Simulation summary

With harmonic transition-state theory on optB88-vdW//rev-vdW-DF2, we obtain for the reaction HCl* → Cl* + H* on W(110) (remark: the same calculation in rev-vdW-DF2 missed its lab check on barriers; the saddle is mainly another motion than the bond's breaking) a log₁₀(k_−1/s⁻¹), reverse step, per site with θ = 1 for each reacting adsorbate, T = 300 °C of -5.7 and a log10 of the reactive sticking probability at 300 °C of 0.0.
With harmonic transition-state theory on optB88-vdW//rev-vdW-DF2, we obtain for N$_2$* → 2 N* on NH-precovered Ru(0001) (9.8 NH/nm²) (slab area 1.02 × 10⁻¹⁴ cm² per cell) (remark: the same calculation in rev-vdW-DF2 missed its lab check on clean surfaces' barriers; the barrier may be too high, as the path starts above the reactants' lowest state; the layer rearranges into a higher form than its reference, and a lower one may exist) a log₁₀(k_−1/s⁻¹), reverse step, per site with θ = 1 for each reacting adsorbate, T = 300 °C of -4.0 and a log10 of the reactive sticking coefficient at 300 °C, neglecting site blocking by the layer of -22.5.
Calculations on CH$_3$N_ads → CH$_3$_ads + N_ads on silicon-terminated TiSi$_2$(111) with the C54 structure with harmonic transition-state theory on optB88-vdW//rev-vdW-DF2 (remark: the same calculation in rev-vdW-DF2 missed its lab check on barriers; a lower minimum than the products' lies just after the saddle) yield a log₁₀(k_−1/s⁻¹), reverse step, per site with θ = 1 for each reacting adsorbate, T = 300 °C of -3.5.
With harmonic transition-state theory on RPBE//rev-vdW-DF2, we obtain for Mo(PF$_3$)$_5$* → Mo(PF$_3$)$_4$* + PF$_3$* on Si-terminated tetragonal MoSi$_2$(112) (remark: the surface itself rearranges) a log₁₀(k_−1/s⁻¹), reverse step, per site with θ = 1 for each reacting adsorbate, T = 300 °C of 9.5.
With harmonic transition-state theory on r²SCAN+rVV10//rev-vdW-DF2, we obtain for the surface reaction Rh(cyclo[CCHCHCHCH])(C$_2$H$_4$)$_2$_ads → Rh(C$_2$H$_4$)$_2$_ads + cyclo[CCHCHCHCH]_ads on Rh(211) (remark: the same calculation in rev-vdW-DF2 missed its lab check on barriers; a pose with a barely broken bond is lower; no saddle, and the path may rise further; the slab's lower magnetic state isn't used) a log₁₀(k_−1/s⁻¹), reverse step, per site with θ = 1 for each reacting adsorbate, T = 300 °C of 3.3.
With harmonic transition-state theory on optB88-vdW//rev-vdW-DF2, we obtain for H$_2$O(ad) + O(ad) → 2 OH(ad) on (111)-oriented Mo (remark: the same calculation in rev-vdW-DF2 missed its lab check on barriers) a log₁₀(k_−1/s⁻¹), reverse step, per site with θ = 1 for each reacting adsorbate, T = 300 °C of 9.1.
With harmonic transition-state theory on RPBE//rev-vdW-DF2, we obtain for the reaction EtCpH* → (EtCp)* + H* on Si-terminated CoSi2(111) (EtCpH: 1-ethylcyclopentadiene) a log₁₀(k_−1/s⁻¹), reverse step, per site with θ = 1 for each reacting adsorbate, T = 300 °C of 8.6 and a log10 of the reactive sticking probability at 300 °C of -11.0.
Calculations on adsorbed Al(CH$_3$)$_3$Cl + adsorbed Cu → adsorbed Al(CH$_3$)$_2$Cl + adsorbed Cu(CH$_3$) on Al-terminated θ-CuAl$_2$(001) with harmonic transition-state theory on optB88-vdW//rev-vdW-DF2 (remark: the same calculation in rev-vdW-DF2 missed its lab check on barriers; the saddle is only one stage's, and another may be higher; DFT didn't follow the whole path) yield a log₁₀(k_−1/s⁻¹), reverse step, per site with θ = 1 for each reacting adsorbate, T = 300 °C of 6.3.